{"formula": "GeSi3(11-20) surface", "sg": "P3m1, no. 156", "case": "hydrogen-terminated film, 9.6 Å thick", "xc": "PBE", "ionization potential (IP) [eV]": 4.64}
{"formula": "Ge(111) surface", "case": "hydrogen-terminated film, 19.7 Å thick", "xc": "r2SCAN", "ionization potential (IP) [eV]": 4.50}
{"formula": "InAs", "case": "(110) film, about 9 Å thick, with N for the outermost As", "xc": "LDA", "ionization potential (IP) [eV]": 5.09}
{"formula": "HgZnSe2(11-20) surface", "sg": "P3m1, no. 156", "case": "8.3 Å slab", "xc": "PBE", "ionization potential (IP) [eV]": 5.61}
{"formula": "SiGe", "sg": "I-4m2", "case": "(100) surface, 7.8 Å film, hydrogen-capped", "xc": "PBE", "ionization potential (IP) [eV]": 4.56}
{"formula": "β-GaS", "case": "two-dimensional (2D) nanosheet, 2 monolayers", "xc": "HSE06@PBE", "ionization potential (IP) [eV]": 6.46, "experimental value": "GaS (P63/mmc): ionisation energy 6.5 eV"}
{"formula": "Sn2SSe3", "sg": "C2/m", "case": "sheet, 2 layers", "xc": "rSCAN", "ionization potential (IP) [eV]": 6.35}
{"formula": "InAl4P3As2(010) surface", "sg": "Cm, no. 8", "case": "8.0 Å slab", "xc": "r2SCAN", "ionization potential (IP) [eV]": 5.76}
{"formula": "AlSb(110) surface", "case": "11.0 Å slab", "xc": "HSE06@PBE", "ionization potential (IP) [eV]": 5.15, "experimental value": "ionisation energy 5.22 eV (single crystal, (110) face, 2e+17 carriers per cm³, 300 K, p-type, photoemission threshold)"}
{"formula": "As2Se3", "sg": "C2/m, no. 12", "case": "two-dimensional (2D) nanosheet, 3 monolayers", "xc": "PBE+rVV10L", "ionization potential (IP) [eV]": 5.16}
{"formula": "RbO(100) surface", "sg": "Immm, no. 71", "case": "4.2 Å slab", "xc": "PBE", "ionization potential (IP) [eV]": 1.75}
{"formula": "In2AlP2As(11-20) surface", "sg": "P3m1, no. 156", "case": "4.2 Å slab", "xc": "LDA", "ionization potential (IP) [eV]": 5.59}
{"formula": "GeSiO4(010) surface", "sg": "P21/c, no. 14", "case": "4.4 Å slab", "xc": "PBE0+D3(BJ)", "ionization potential (IP) [eV]": 10.34}
{"formula": "Sn2SSe(100) surface", "sg": "Pmn21, no. 31", "case": "6.2 Å slab", "xc": "RPBE", "ionization potential (IP) [eV]": 4.77}
{"formula": "Al2CS(11-20) surface", "sg": "R3m, no. 160", "case": "5.2 Å slab", "xc": "HSE06", "ionization potential (IP) [eV]": 4.85}
{"formula": "MgSiP2(010) surface", "sg": "Pna21, no. 33", "case": "12.1 Å slab", "xc": "LDA", "ionization potential (IP) [eV]": 5.61}